the gas-phase dissociative ionization e⁻ + LuBr → Lu⁺ + Br + 2 e⁻ by r2SCAN-D4//ωB97X-D3(BJ) (remark: not checked against measurements; includes a large, rough spin-orbit shift) -> thermodynamic threshold energy at 0 K 10.67 eV
neutral N atom interacting with a neutral Cd atom in vacuum, lowest electronic state found, head-on collision, vs. center-of-mass energy by scalar-relativistic LDA (remark: not checked against measurements) -> distance of closest approach at 1 eV 1.662 Å, distance of closest approach at 3 eV 1.522 Å, distance of closest approach at 10 eV 1.322 Å, distance of closest approach at 30 eV 1.103 Å, distance of closest approach at 100 eV 0.850 Å, distance of closest approach at 300 eV 0.642 Å
ScAg2 (I4/mmm), r2SCAN structure by HSE06 -> vF (Fermi-surface average) 7.83 ×10⁵ m/s
the aqueous cleavage of the Si-O bond of Si(NHSiH3)2(OH)-OSiH3 (a cluster model of silicon oxynitride) by water, 3 further explicit waters, in pure water, associative path by B3LYP-D4/C-PCM (remark: this method missed its lab check) -> rise in G at 25 °C evaluated between the same two points as the ωB97M-V barrier 93.0 kJ mol⁻¹
polar Pca2₁ HfO2 containing Er on 6.25% of cation sites together with compensating O-site vacancies on 1.56% of O sites, stress-free cell, one SQS of composition Hf30Er2O63, uniform +P to -P reversal, polar ↔ spacer layers by PBEsol (remark: the same calculation in r2SCAN+rVV10 missed its lab check; another path to the same state is lower; real films switch at far lower fields) -> intrinsic coercive field for forward switching, from the steepest slope of the energy path 16.8 MV/cm, homogeneous-switching coercive field from the path's steepest slope, backward 14.5 MV/cm
aqueous Sn-O scission with F⁻ as the etching species (Sn(OH)3-OSn(OH)3 cluster for SnO2), 4 additional explicit H₂O, etchant at 1 mol L⁻¹, path starting with binding of the new group at the metal center by ωB97M-V/SMD//B3LYP-D4 (remark: this method missed its lab check; includes the metal's uptake of water; the metal may hold too few waters; forms with a further bridge, which can be much lower, were left out) -> electronic energy of the product complex relative to the isolated reactants -175.3 kJ mol⁻¹
aqueous cleavage of the Sn-O bond of Sn(CH3)(OH)2-OSn(OH)2CH3 (a cluster model of a tin-oxo resist) by two HF, microsolvated by 3 additional H2O, c(preassociated etchant) = 1 mol/L, entering ligand first adds to the metal center by LC-ωPBE-D3(BJ)/SMD//B3LYP-D4 (remark: this method missed its lab check; the metal has fewer neighbors than in many solids, so may react far more easily than its film; the metal may hold too few waters; ωB97M-V's barriers on metals are below measured ones; forms with a further bridge, which can be much lower, were left out) -> Gibbs energy of activation at 25 °C taken as the largest increase from the reactants or any preceding minimum 36.0 kJ mol⁻¹, common logarithm of the transition-state theory (TST) rate per bond per second with 1 molar pre-associated etchant at 25 °C 6.5
gas-phase dissociative electron attachment e⁻ + SiH3(OtBu) → SiH2(OtBu) + H⁻ by ωB97M-V//ωB97X-D3(BJ) (remark: not checked against measurements) -> thermodynamic threshold energy at 0 K 3.17 eV
Mg in place of Hf paired with a vacancy of O at the 180° domain wall on (010) in polar orthorhombic (Pca21) Hf0.5Zr0.5O2, with the tetragonal pattern reversed and the polar layers in register, which is locally Pbca, cations ordered in planes that alternate along c, charge 0, defect at (0, 0, 0) and (0.25, -0.25, 0.25) of the non-polar parent's cell, 3-fold O site, one defect per 53 Å² of wall by LDA on r2SCAN+rVV10 geometries (remark: not checked against measurements) -> binding energy of the defect to the domain wall, positive for attraction 0.032 eV, unsigned energy difference of the defect between the two domains 0.001 eV
single Mo adatom on Rh(1 ML, pseudomorphic)/Cu(111) by transition-state theory on r2SCAN+rVV10 (remark: not checked against measurements; the program warned about an electronic state; the slab's magnetism may be an artefact; the added element's arrangement is assumed; the prefactor is assumed, and may be tenfold off) -> rate constant k_hop(25 °C) per path, easiest direction 5.9e+07 s⁻¹, rate constant k_hop(100 °C) per path, easiest direction 7.6e+08 s⁻¹, rate constant k_hop(250 °C) per path, easiest direction 1.5e+10 s⁻¹, rate constant k_hop(400 °C) per path, easiest direction 8.4e+10 s⁻¹
gas-phase reaction Hf(OMe)3(OiPr) → HfH(OMe)3 + Me2CO by PBE0-D3(BJ) (remark: not checked against measurements; the saddle lies below the separated products) -> one-step activation enthalpy at 298 K 183.9 kJ mol⁻¹, entropy change from reactants to transition state at 298 K and 1 bar, one step -13 J/(mol K)
wurtzite-type CoO(0001) surface with a bridging OH coverage of 5.7 nm⁻² (model of the native oxide of Co), reaction [C6H6N]* + Hf(NMe2)4 → NMe2* + [C6H6N]Hf(NMe2)3 (Hf(NMe2)4 = tetrakis(dimethylamido)hafnium) at a full inhibitor layer of aniline (bound by aniline + OH* → C6H6N* + H2O; 3.6 per nm²), less one molecule per cell,, lateral cell area: 1.40 nm² by rev-vdW-DF2//r2SCAN+rVV10 (remark: not checked against measurements; in the adsorbed product the ligand only bridges to the surface; this method nearly closes the oxide's gap) -> reaction energy from the separated reactants to the adsorbed products -0.68 eV